1. KLuS2 [R-3m], -1.5% biaxial strain in the (10-10) plane: DFT (PBEsol) static relative permittivity 11.8
2. cubic SrTiO3 [Pm-3m]: DFT-LDA static relative permittivity 869.9 [expt.: static permittivity = 310 (cubic)]
3. tetragonal zirconia: DFT-LDA static relative permittivity 39.0 [expt.: static permittivity = 26 (tetragonal, ceramic, 298 K, at 100 kHz)]
4. SnMgSeTe [P3m1, no. 156], with the lattice vectors of PbMgSeTe: DFT (PBE) static relative permittivity 12.6
5. rocksalt lithium chloride: DFT (PBEsol) static relative permittivity 11.5 [expt.: static permittivity = 12 (NaCl type, infrared reflectivity oscillator fit)]
6. GaAl3As4 [Amm2], +3% uniaxial strain along [100]: DFT (PBEsol) (remark: doubtful: the k-mesh, or the interpolation on it, may be too coarse) static relative permittivity 12.9
7. HAlO2 [Pmn2_1, no. 31], under 10 GPa: DFT (PBE) static relative permittivity 11.0
8. zincblende boron nitride: DFT (PBEsol) static relative permittivity 6.9 [expt.: static permittivity = 7.1 (cubic, 300 K, IR reflectivity)]